rhombohedral HgTiO3 (space group R-3) by r2SCAN+rVV10 => density 8.06 g/cm³, cohesive energy 5.00 eV/atom
rhombohedral Pt3Tl2Se2 (space group R-3m) by r2SCAN => density 12.08 g/cm³, cohesive energy 4.03 eV/atom, states at Fermi level 0.54 per eV per atom
rhombohedral RbPbNb3MoO12 (space group R3m) by r2SCAN => density 5.63 g/cm³, energy above competing phases 93 meV/atom, cohesive energy 5.94 eV/atom
tetragonal ReAl2 (space group I4/mmm) by r2SCAN => density 9.25 g/cm³, energy above competing phases 76 meV/atom, cohesive energy 5.20 eV/atom, states at Fermi level 0.45 per eV per atom
BeBCN3 (space group P63/m) by r2SCAN => density 2.15 g/cm³, cohesive energy 6.19 eV/atom
monoclinic As2O3 (space group P21) by r2SCAN+D4 => density 4.08 g/cm³, energy above competing phases 6 meV/atom [measured: As2O3 (arsenolite (cubic), Fd-3m): density = 3.874 g/cm³ (273 K)]
monoclinic AsTe2 (space group P21/c) by r2SCAN+D4 => density 5.76 g/cm³, energy above competing phases 26 meV/atom
rhombohedral BaSc2Si2O8 (space group R-3) by r2SCAN => density 3.94 g/cm³, energy above competing phases 107 meV/atom, cohesive energy 6.59 eV/atom
tetragonal W5Mo4Re3C12 (space group P4/mmm) by r2SCAN => density 11.46 g/cm³, energy above competing phases 797 meV/atom, cohesive energy 6.69 eV/atom, states at Fermi level 0.49 per eV per atom
monoclinic GeAs2Te4 (space group C2/m) by r2SCAN+rVV10 => density 6.06 g/cm³, energy above competing phases 15 meV/atom, cohesive energy 2.90 eV/atom [measured: GeAs2Te4 (trigonal, R-3m): density = 6.26 g/cm³ (X-ray density)]
tetragonal Sc2ZnN (space group P4/nmm) by r2SCAN => density 4.67 g/cm³, energy above competing phases 152 meV/atom, cohesive energy 4.72 eV/atom, states at Fermi level 0.35 per eV per atom
orthorhombic ordered VI2.5Br0.5 (space group Pmmn) by r2SCAN+rVV10 => density 4.97 g/cm³, energy above competing phases 21 meV/atom, cohesive energy 3.08 eV/atom
clinopyroxene-type LiVO3 by r2SCAN => density 3.03 g/cm³, cohesive energy 5.48 eV/atom [measured: density = 3.0005 g/cm³ (monoclinic)]
orthorhombic TaO2 (space group Pca21) by r2SCAN => density 11.25 g/cm³, energy above competing phases 196 meV/atom, cohesive energy 7.24 eV/atom, states at Fermi level 0.30 per eV per atom [measured: TaO2 (P42/mnm): density = 9950 kg/m³]
HgCdSi2As4 (space group I-4) by r2SCAN => density 5.79 g/cm³, energy above competing phases 20 meV/atom, cohesive energy 2.92 eV/atom
monoclinic Na2AgCu3O6 (space group C2/m) by r2SCAN+U => density 5.26 g/cm³, energy above competing phases 40 meV/atom, states at Fermi level 0.06 per eV per atom
hexagonal W2OsN (space group P63/mmc) by r2SCAN => density 18.94 g/cm³, energy above competing phases 43 meV/atom, cohesive energy 7.46 eV/atom, states at Fermi level 0.28 per eV per atom
ZnV2WO6 (space group R3) by r2SCAN+U => density 6.67 g/cm³, energy above competing phases 128 meV/atom
hexagonal MgNi3O7 (space group P63) by r2SCAN => density 4.73 g/cm³, energy above competing phases 42 meV/atom, cohesive energy 4.49 eV/atom
cubic Mg6GeO8 (space group Fm-3m) by r2SCAN => density 3.90 g/cm³, energy above competing phases 11 meV/atom, cohesive energy 5.23 eV/atom
hexagonal Ba3VTe5 (space group P63/mcm) by r2SCAN => density 5.96 g/cm³, energy above competing phases 55 meV/atom, cohesive energy 4.00 eV/atom, states at Fermi level 0.11 per eV per atom
BeZnSn2As4 (space group I-4) by r2SCAN => density 5.35 g/cm³, energy above competing phases 5 meV/atom, cohesive energy 3.16 eV/atom
orthorhombic perovskite LaVO3 by r2SCAN+U => density 6.51 g/cm³, energy above competing phases -61 meV/atom
tetragonal Ta5W4Sb3 (space group P42/mmc) by r2SCAN+rVV10 => density 16.02 g/cm³, energy above competing phases 247 meV/atom, cohesive energy 6.89 eV/atom, states at Fermi level 0.46 per eV per atom
cubic Hg2Ni3WO8 (space group P4332) by r2SCAN+U => density 8.59 g/cm³, energy above competing phases 79 meV/atom
rhombohedral Ca7Si16O39 (space group R3) by PBEsol => density 2.32 g/cm³, energy above competing phases 51 meV/atom
monoclinic Cu2Ge3As2Te2 (space group Pc) by r2SCAN+rVV10 => density 5.83 g/cm³, energy above competing phases 49 meV/atom, cohesive energy 3.54 eV/atom, states at Fermi level 0.15 per eV per atom
InV7O18 (space group P1) by r2SCAN+U => density 2.38 g/cm³, energy above competing phases 28 meV/atom
KMo6S8 (space group R-3) by r2SCAN => density 4.89 g/cm³, energy above competing phases 29 meV/atom, cohesive energy 4.79 eV/atom, states at Fermi level 0.52 per eV per atom
orthorhombic Zn2SiAs3 (space group Imm2) by r2SCAN => density 4.93 g/cm³, energy above competing phases 54 meV/atom, cohesive energy 2.91 eV/atom, states at Fermi level 0.19 per eV per atom
rhombohedral PdBe4B (space group R3m) by r2SCAN => density 5.01 g/cm³, energy above competing phases 136 meV/atom, cohesive energy 4.41 eV/atom, states at Fermi level 0.16 per eV per atom
Zn2VN3 (space group Imm2) by r2SCAN => density 5.43 g/cm³, energy above competing phases -123 meV/atom, cohesive energy 4.26 eV/atom